Computed values

At the LAK on r²SCAN geometries level, an In atom (bonded to 5 O at 2.10 to 2.17 Å) in amorphous In-Ga-Zn-O (In:Ga:Zn = 5:1:3) (non-defective cell, melt-quench realization 2) (remark: such values missed their lab check, which had only other elements; a learned potential made the glass) shows a quadrupole coupling constant C_Q of ¹¹⁵In of 273 MHz.